{"compound": "TaNbCN", "space_group": "Pmm2", "system": "neutral C monovacancy (V(C)) (next to 2 Nb and 4 Ta), 32-atom cell, from the pure elements", "method": "r2SCAN", "E_f [eV]": 1.80}
{"compound": "indium gallium aluminum nitride (InGa5Al2N8)", "space_group": "I-4m2", "system": "neutral Ga monovacancy (V(Ga)) (site 1 of 2), 32-atom cell, from the pure elements", "method": "SevenNet-l3i5+D3(BJ) (machine-learned potential)", "E_f [eV]": 7.60}
{"compound": "ordered WS0.25Se1.75", "space_group": "P3m1", "system": "neutral W self-interstitial (W(i)), 36-atom cell, from the pure elements", "method": "PBE", "remark": "doubtful: it includes the strain energy of another functional's geometry", "E_f [eV]": 4.87}
{"compound": "ordered Sn0.25Ge0.75", "space_group": "R3m", "system": "neutral interstitial H (H(i)), 28-atom cell, Sn-rich", "method": "r2SCAN", "E_f [eV]": 1.24}
{"compound": "magnesium gallium aluminum oxide (Mg2GaAl3O8)", "space_group": "R-3m", "system": "neutral antisite Ga on the Mg sublattice (Ga(Mg)), 28-atom cell, from the pure elements", "method": "SevenNet-0 (machine-learned potential)", "E_f [eV]": 3.56}
{"compound": "hafnium platinum silicide (HfPtSi2)", "space_group": "Pmn21", "system": "neutral antisite Si on the Pt sublattice (Si(Pt)), 32-atom cell, from the pure elements", "method": "r2SCAN", "remark": "doubtful: it includes the strain energy of another functional's geometry", "E_f [eV]": 2.76}
{"compound": "Ca2NBr", "space_group": "R-3m", "system": "neutral Br self-interstitial (Br(i)), under +2.25% of biaxial strain in the (0001) plane (on the ordered crystal's own axes), 28-atom cell, from the pure elements", "method": "SevenNet-0 (machine-learned potential)", "E_f [eV]": 1.91}
{"compound": "InGaSbBi", "space_group": "R3m", "system": "neutral Sb monovacancy (V(Sb)), 28-atom cell, from the pure elements", "method": "PW91", "remark": "doubtful: it includes the strain energy of another functional's geometry", "E_f [eV]": 0.93}
{"compound": "MnP-type PdGe", "space_group": "Pnma", "system": "neutral interstitial N (N(i)), 32-atom cell, Ge-rich", "method": "PBEsol", "E_f [eV]": 2.53}
{"compound": "RuIr", "space_group": "R-3m", "system": "neutral Ru-on-Ir antisite, 32-atom cell, Ru-rich", "method": "PBE", "E_f [eV]": 0.09}
{"compound": "niobium tungsten molybdenum sulfide (NbWMo2S8)", "space_group": "P3m1", "system": "neutral S monovacancy (V(S)) (site 5 of 8), 36-atom cell, from the pure elements", "method": "PBE+D3(BJ)", "E_f [eV]": 3.38}
{"compound": "ordered AlP0.5Sb0.5", "space_group": "P-4m2", "system": "neutral antisite Al on the Sb sublattice (Al(Sb)), 32-atom cell, from the pure elements", "method": "PBE", "E_f [eV]": 2.27}
{"compound": "GeSb2Te4", "space_group": "R3m", "system": "neutral Te monovacancy (V(Te)) (next to 3 Ge), 28-atom cell, from the pure elements", "method": "rev-vdW-DF2", "E_f [eV]": 2.06}
{"compound": "lead cadmium telluride (PbCdTe2)", "space_group": "R-3m", "system": "neutral antisite Pb on the Cd sublattice (Pb(Cd)), 28-atom cell, from the pure elements", "method": "AM05", "remark": "doubtful: it includes the strain energy of another functional's geometry", "E_f [eV]": -0.13}
{"compound": "MgAg intermetallic", "space_group": "P3m1", "system": "neutral Mg monovacancy (V(Mg)) (site 6 of 6), 48-atom cell, Mg-rich", "method": "PBEsol", "remark": "doubtful", "E_f [eV]": 0.99}
{"compound": "scandium gallium aluminum oxide (ScGa2AlO6)", "space_group": "R3", "system": "neutral antisite Al on the Sc sublattice (Al(Sc)), 40-atom cell, from the pure elements", "method": "PBEsol", "E_f [eV]": 1.42}
{"compound": "HfTi2", "space_group": "P-3m1", "system": "neutral Ti-on-Hf antisite, 24-atom cell, Ti-rich", "method": "AM05", "remark": "doubtful: it includes the strain energy of another functional's geometry", "E_f [eV]": 0.07}
{"compound": "Ge2Si5", "space_group": "Cm", "system": "neutral antisite Ge on the Si sublattice (Ge(Si)) (site 2 of 10), 42-atom cell, Ge-rich", "method": "LDA", "remark": "doubtful: it includes the strain energy of another functional's geometry", "E_f [eV]": 0.01}
{"compound": "GaAlNP", "space_group": "Pmm2", "system": "neutral antisite P on the N sublattice (P(N)), 32-atom cell, from the pure elements", "method": "PBEsol", "E_f [eV]": 0.45}
{"compound": "LiFeP", "space_group": "P4/nmm", "system": "neutral Fe-on-Li antisite, 24-atom cell, from the pure elements", "method": "PBEsol", "E_f [eV]": 1.46}
{"compound": "Ag2AlGaS4", "space_group": "I-4", "system": "neutral Ga vacancy, 32-atom cell, from the pure elements", "method": "MACE-MPA-0 (machine-learned potential)", "E_f [eV]": 4.32}
{"compound": "vanadium aluminum oxide (V2AlO4)", "space_group": "I41/amd", "system": "neutral antisite Al on the vanadium sublattice (Al(V)), 28-atom cell, from the pure elements", "method": "r2SCAN", "remark": "doubtful: it includes the strain energy of another functional's geometry", "E_f [eV]": -0.97}
{"compound": "ordered Ga0.5Al0.5As", "space_group": "C222", "system": "neutral As monovacancy (V(As)) (site 2 of 2), 24-atom cell, from the pure elements", "method": "PET-MAD-S 1.6 (machine-learned potential)", "E_f [eV]": 3.95}
{"compound": "Hf2ZrCN2", "space_group": "I4/mmm", "system": "neutral Zr vacancy, 30-atom cell, from the pure elements", "method": "PBEsol", "remark": "doubtful: it includes the strain energy of another functional's geometry", "E_f [eV]": 6.13}
{"compound": "HgZnSSe", "space_group": "P3m1", "system": "neutral Hg vacancy (next to 3 S and 1 Se), 32-atom cell, from the pure elements", "method": "PBEsol", "remark": "doubtful", "E_f [eV]": 1.68}
{"compound": "SnGe2SiO8", "space_group": "P2", "system": "neutral O vacancy (next to 2 Ge and 1 Sn), 24-atom cell, from the pure elements", "method": "PBEsol", "E_f [eV]": 4.37}
{"compound": "L11 PtPd", "system": "neutral Pd monovacancy (V(Pd)), 32-atom cell, Pd-rich", "method": "LDA", "remark": "doubtful: it includes the strain energy of another functional's geometry", "E_f [eV]": 1.31}
{"compound": "Be4Se3S", "space_group": "P-43m", "system": "neutral Be vacancy, 64-atom cell, from the pure elements", "method": "PBE", "E_f [eV]": 3.63}
{"compound": "ordered SnSe0.5Te0.5", "space_group": "R-3m", "system": "neutral Sn monovacancy (V(Sn)), 28-atom cell, from the pure elements", "method": "r2SCAN", "remark": "doubtful: it includes the strain energy of another functional's geometry", "E_f [eV]": -0.18}
{"compound": "CoCu5", "space_group": "R-3m", "system": "neutral Co vacancy, 24-atom cell, Cu-rich", "method": "WC", "remark": "doubtful: it includes the strain energy of another functional's geometry", "E_f [eV]": 3.51}
{"compound": "GeSi3O8", "space_group": "Cmmm", "system": "neutral O vacancy (site 3 of 3), 24-atom cell, from the pure elements", "method": "AM05", "remark": "doubtful: it includes the strain energy of another functional's geometry", "E_f [eV]": 4.54}
{"compound": "silver oxide (Ag2O)", "space_group": "P42/nnm", "system": "neutral O monovacancy (V(O)), under +1.5% of biaxial strain in the (001) plane, 24-atom cell, Ag-rich", "method": "r2SCAN+D4", "remark": "doubtful: it includes the strain energy of another functional's geometry", "E_f [eV]": 0.18}